Simulation summary

carbon interstitial near the interface of nitrided SiO$_2$ on polar 4H-SiC surfaces, 0.6 Å into the amorphous SiO2 from interface 2, the C face, (000-1), of 4H-SiC against nitrided SiO2, bonded to 1 C + 3 Si at charge +2, bonded to 1 C + 2 Si at charge -4 by DFT-r2SCAN (remark: one site in one model; includes a wider rearrangement of the stack; the defect moves or rebonds away from this site; its depth differs with its charge; the same calculation in HSE06 missed its lab check) → effective correlation energy U (charge 0) 2.71 eV
clean NiSi(010) slab (Miller indices referred to the Pnma cell with b shortest), C atom (bonded to 3 H and Al) of intact adsorbed AlMeCl2, surface coverage 0.89 nm⁻² by r2SCAN+rVV10 (remark: the thin slab distorts; the surface is metastable, as it has a lower form; at best metastable, as a reacted form is lower) → bond length C-H 1.09 Å, bond length C-Al 1.94 Å, height above the adsorbate-free surface's top heavy atom 4.1 Å
W replacing Ru at the coincidence heterointerface of RuAl(110) and the Si-terminated (111) face of 3C-SiC, solute coverage 1 atom per 1.64 nm², 13:20 coincidence cell, 16.1° rotation, SiC strained 0.8% and -1.3% by DFT-PBEsol (remark: not checked against measurements; an idealized interface, with no sites tried inside the SiC) → segregation energy from a substitutional site in bulk RuAl (negative if bound) (most stable site) -0.35 eV
Zr in place of one Co atom in the top plane of the Co/Si-terminated CoSi2(110) surface, Zr relaxes off the site by r2SCAN+rVV10 on rescaled rev-vdW-DF2 geometries (remark: the same calculation in rev-vdW-DF2 missed its lab check on pure metals) → substitution energy (Zr taken from solid Zr, Co returned to ferromagnetic solid Co) -0.21 eV, segregation energy (from the like site 3.8 Å deep, negative if this site is favored) -2.25 eV